DFT results

gaseous SnH3(vinyl) (name: trihydrido(vinyl)tin) was studied in ωB97X-D3(BJ), where its distance from the tin centre to a ligand hydrogen atom equals 1.703 Å, its distance from the tin centre to a ligand carbon atom equals 2.117 Å, its smallest angle between Sn–C and Sn–H bonds at the same Sn atom equals 107 deg, its maximum C-Sn-H angle equals 111 deg, its smallest H–Sn–H bond angle equals 108 deg and its maximum H-Sn-H angle equals 110 deg.